* Sr2Mg(BO3)2 (C2/m): ensemble Monte Carlo (on r2SCAN's valleys corrected by HSE06) electron v_d (300 kV/cm) 0.94 10⁷ cm/s
* Sr2CaMoO6 (P21/c): ensemble Monte Carlo (on r2SCAN's valleys corrected by HSE06) (remark: with couplings borrowed from higher states) electron v_d (300 kV/cm) 0.58 10⁷ cm/s
* wolframite-type indium orthoniobate: ensemble Monte Carlo (on r2SCAN's valleys corrected by HSE06) (remark: with couplings borrowed from higher states) electron v_d (300 kV/cm) 0.51 10⁷ cm/s